DFT results

1. Ru (P63/mmc), cleavage through a sheet of Ta on Ru sites in the (0001) plane, 15.79 Ta per nm² or 1 per primitive cell of the plane, neutral cell, cut between atomic planes 2.13 Å apart: DFT (r2SCAN) (remark: this method missed its lab check; may be of another magnetic state) change in the relaxed work of separation per Ta atom (its segregation energy from the crystal to the new surface, negative if it embrittles) 0.05 eV, relative change in the relaxed work of separation (from the pure crystal's) 2.2 %